Calculated properties

r2SCAN molecular dynamics run on HfO₂(1̄11) (monoclinic, clean surface), one impact of a neutral 50 eV Xe atom, 0 K slab, normal-incidence trajectory whose line lies 0.80 Å from O 1.2 Å under the top and 1.59 Å from Hf 1.2 Å under the top (remark: one trajectory, not a mean) finished: greatest depth of the Xe (below the host's highest atom, negative above it) = 2.11 Å, closest approach of the projectile to any Hf atom = 1.95 Å, closest approach of the projectile to any O atom = 1.89 Å, greatest recoil energy of any of the slab's O atoms = 6.90 eV, greatest recoil energy of any of the slab's Hf atoms = 10.02 eV